formula & space group & case & functional & remark & result \\
\hline
As1 Co1 O5 Pb1 & C2/m & - & PBE+U & - & ΔE$_{f}$ -1.4 eV atom⁻¹ \\
zirconium hafnium oxide (ZrHfO$_{4}$) & I-4m2 & (001) in-plane biaxial strain of +1.5% & PBEsol & - & strain perpendicular to the (001) plane -1.843 % \\
C5 Si4 Sn1 & R3m & +3.6% biaxial strain in (11-20), no Poisson relaxation & GFN1-xTB (tight binding) & doubtful & effective mass of electrons 0.75 m₀ \\
tin lead silicide (Sn$_{3}$PbSi) & R3m & - & LAK & - & N(E) within ~0.2 eV of E$_{F}$ 0.116 states/eV per atom \\
zirconium titanium molybdenum silicide (Zr$_{2}$TiMoSi$_{8}$) & P2 & uniaxially strained by -1% along [100] & PET-OMat-S (machine-learned potential) & - & atomic volume 15 Å3/atom \\
rubidium copper selenide (Rb$_{5}$CuSe$_{3}$) & P-62m & (11-20) in-plane biaxial strain of +2% & PBE & - & theoretical direct band gap 0.361 eV \\
zirconium silver zinc carbide (ZrAgZnC$_{2}$) & I-4m2 & P = 3 GPa & PBEsol & - & atomic volume 18 Å3/atom \\
cadmium mercury telluride (Cd$_{4}$HgTe$_{5}$) & Imm2 & uniaxially strained by +1% along [100] & LDA & - & hole conductivity effective mass (directional harmonic mean) 0.091 m₀; elastic strain energy 0.412 meV per atom; longitudinal stress in uniaxial tension (+) or compression (−) 0.398 GPa \\
zincblende titanium carbide & F-43m & - & HSE03 & - & theoretical direct band gap 0.915 eV \\
SnSi3O8 & Immm & - & PBE0@PBE & - & theoretical bandgap energy 6.0 eV \\
indium gallium aluminum phosphide (InGaAlP$_{3}$) & Cc & - & GFN1-xTB (tight binding) & - & bulk modulus B$_{0}$ 72 GPa \\
manganese zinc oxide (MnZnO$_{2}$) & Pmc2$_{1}$ & (001) in-plane biaxial strain of -3% & optB88-vdW & - & largest single-site spin moment (m$_{max}$) 4.501 Bohr magnetons; elastic strain energy 11.12 meV per atom; mean in-plane stress σ$_{∥}$ (positive = tensile) -4.612 GPa \\
Ge7 Si1 & P3m1 & - & HSE03 & - & theoretical direct band gap 0.566 eV \\
zirconium vanadium carbide (ZrVC$_{2}$) & R-3m & - & PET-OMat-S (machine-learned potential) & - & atomic volume 11 Å3/atom \\
PbAl2Te4 & I422 & - & HSE06@PBE & - & theoretical direct band gap 1.531 eV \\
intermetallic MnZn$_{4}$ & Im-3m & uniaxially strained by +1% along [001] & PBE & not the ground state; doubtful & N(E) within ~0.4 eV of E$_{F}$ 0.725 states/eV per atom \\